Task: estimate the rev-vdW-DF2 result for CHOH adsorbed on Ru(10-15) precovered with 1.8 PhEt per nm² (1.69 nm² cell, PhEt: ethylbenzene).
Answer: net adsorbate charge (Bader partitioning of the electron density) -0.36 e, ΔΦ (after minus before adsorption) 0.11 eV and maximum harmonic vibrational wavenumber of the adsorbate 3461 cm⁻¹

Q: What does rev-vdW-DF2 give for Co(EtCp)2 adsorbed on Si-terminated CoSi2(111) precovered with 2.0 (EtCp) per nm² (periodic surface cell of 1.49 square nanometres) (remark: the search may have missed a lower arrangement of the layer)?
A: The net adsorbate charge (Bader partitioning of the electron density) is 0.34 e, the ΔΦ (after minus before adsorption) is -1.10 eV and the maximum harmonic vibrational wavenumber of the adsorbate is 3161 cm⁻¹.

Task: estimate the rev-vdW-DF2 result for H2 adsorbed on Al/Ni-terminated NiAl(110) precovered with 14.9 H per nm² (0.94 nm² cell).
Answer: net adsorbate charge (Bader partitioning of the electron density) 0.00 e, ΔΦ (after minus before adsorption) -0.01 eV and maximum harmonic vibrational wavenumber of the adsorbate 4286 cm⁻¹

Q: What does rev-vdW-DF2 give for adsorbed CH3CH(CH3)NCHCH on Ni–Si-terminated NiSi(010) (lattice constants ordered b < a < c)?
A: The net adsorbate charge (Bader partitioning of the electron density) is -1.30 e, the adsorption-induced work function shift Δφ for a surface area of 1.16 nm² per adsorbate is -0.86 eV and the maximum harmonic vibrational wavenumber of the adsorbate is 3042 cm⁻¹.

Q: What does r2SCAN+rVV10 give for PH3 adsorbed on fluorinated monoclinic ZrO2(001), with 7.5 bridging F per nm² (coverage 0.93 per nm², intact)?
A: The Bader net charge on the adsorbed molecule or its fragments is 0.12 e and the vacuum level shift upon adsorption is -0.67 eV.

Task: estimate the rev-vdW-DF2 result for CH2OH on MeCp-covered Rh(211) (MeCp coverage 1.7 nm⁻²) (periodic surface cell of 1.78 square nanometres) (remark: the layer has a lower arrangement that the search missed).
Answer: net adsorbate charge (Bader partitioning of the electron density) -0.12 e, ΔΦ (after minus before adsorption) -0.03 eV and maximum harmonic vibrational wavenumber of the adsorbate 3201 cm⁻¹

Task: estimate the rev-vdW-DF2 result for atomic N on Me-amd-precovered (2.5 nm⁻²) Ir(111) (1.61 nm² cell, Me-amd: N,N'-dimethylacetamidinate).
Answer: net adsorbate charge (Bader partitioning of the electron density) -0.80 e, ΔΦ (after minus before adsorption) -0.01 eV and maximum harmonic vibrational wavenumber of the adsorbate 531 cm⁻¹

Task: estimate the rev-vdW-DF2 result for atomic Cl adsorbed on Si-terminated MnP-type RhSi(011) (axes b < a < c) precovered with 4.4 CH2CHCH2 per nm² (periodic surface cell of 1.58 square nanometres) (remark: the layer rearranges into a higher form than its reference, and a lower one may exist).
Answer: net adsorbate charge (Bader partitioning of the electron density) -0.73 e, ΔΦ (after minus before adsorption) 0.03 eV and maximum harmonic vibrational wavenumber of the adsorbate 275 cm⁻¹